[PBEsol] Ba2SrCaTi4O12 (space group I4/mmm, #139), -3% isotropic strain within the (110) plane (remark: doubtful): E(ε) − E(0) = 27.82 meV atom⁻¹
[GFN1-xTB (tight binding)] 4H-Ge (space group P63/mmc), +2.25% shear strain between [1-100] and [0001]: E(ε) − E(0) = 1.056 meV atom⁻¹, shearing stress (τ) = 0.620 GPa
[Stillinger-Weber (force field)] WSeTe, freestanding sheet, ε_biax = +1.2% in plane: E(ε) − E(0) = 3.859 meV atom⁻¹, mean in-plane stress (σxx + σyy)/2 (negative in compression) = 1.473 N/m
[PBE] gold indium antimonide Au2In3Sb (space group R3m, #160), -1% isotropic strain within the (0001) plane (remark: doubtful): E(ε) − E(0) = 1.275 meV atom⁻¹